Crystal  Space group  Theory  Result
Au3Ag4Sn2  C2/m  r²SCAN  lattice constant a 9.604 Å; b-axis length 4.182 Å; c-axis lattice parameter 8.970 Å
La2AsN  P4/mmm  PBEsol+D3(BJ)  computed band gap 0.00 eV